First-principles data

At the GGA-PBEsol level, GaAlP$_2$ (space group Pmn2$_1$, No. 31) (biaxially strained by +1.5% in the (001) plane) shows a lowest optical-branch frequency at the BZ center (negative for an imaginary mode) of 97.66 cm^-1. At the GGA-PBE level, MoSiAs (space group P4/nmm, No. 129) (keeping the NbSiAs lattice) shows a lowest optical-branch frequency at the BZ center (negative for an imaginary mode) of 111.0 cm^-1. According to MACE-MPA-0 (machine-learned potential), Cd$_3$Tl (space group R-3m, No. 166) has a lowest optical-branch frequency at the BZ center (negative for an imaginary mode) of 17.06 cm^-1. At the GGA-PBEsol level, layered hexagonal scandium(III) nitride shows a lowest optical-branch frequency at the BZ center (negative for an imaginary mode) of 244.0 cm^-1. According to PET-MAD-S 1.6 (machine-learned potential), Mg2AuSn (space group F-43m) has a lowest optical-branch frequency at the BZ center (negative for an imaginary mode) of 29.59 cm^-1. At the GGA-PBE level, GeTiCSn (space group Pmm2, No. 25) shows a lowest optical-branch frequency at the BZ center (negative for an imaginary mode) of -27.01 cm^-1. At the LDA level, hexagonal diamond elemental silicon shows a lowest optical-branch frequency at the BZ center (negative for an imaginary mode) of 92.20 cm^-1. According to MACE-MPA-0 (machine-learned potential), VNbN (space group P3m1, No. 156) has a lowest optical-branch frequency at the BZ center (negative for an imaginary mode) of 132.1 cm^-1. According to PET-OMAD-S (machine-learned potential), SnSi (space group Pmma, No. 51) has a lowest optical-branch frequency at the BZ center (negative for an imaginary mode) of 59.58 cm^-1. At the LDA level, PbZrO$_3$ (lead(II) zirconate) (space group P4mm, No. 99) shows a lowest optical-branch frequency at the BZ center (negative for an imaginary mode) of -72.04 cm^-1. At the GGA-PBEsol level, Ge$_5$Si (space group P-3m1, No. 164) shows a lowest optical-branch frequency at the BZ center (negative for an imaginary mode) of 39.87 cm^-1. At the PET-OMat-S (machine-learned potential) level, WZr$_7$N$_8$ (space group P-3m1, No. 164) shows a lowest optical-branch frequency at the BZ center (negative for an imaginary mode) of 81.59 cm^-1. At the MACE-MPA-0+D3(BJ) (machine-learned potential) level, CsAu$_3$Se$_2$ (space group P-3m1, No. 164) ((10-10) plane strained biaxially by -2.25%, remaining dimensions unchanged) shows a lowest optical-branch frequency at the BZ center (negative for an imaginary mode) of 33.65 cm^-1. At the r²SCAN level, Cu$_3$TeS$_3$Cl (space group R3m, No. 160) shows a lowest optical-branch frequency at the BZ center (negative for an imaginary mode) of 61.13 cm^-1. At the PBE+D3(BJ) level, HfTe2 (space group P-3m1) shows a lowest optical-branch frequency at the BZ center (negative for an imaginary mode) of 103.8 cm^-1. According to MACE-MPA-0 (machine-learned potential), Zn$_3$SSe$_2$ (space group I-4m2, No. 119) has a lowest optical-branch frequency at the BZ center (negative for an imaginary mode) of 64.99 cm^-1.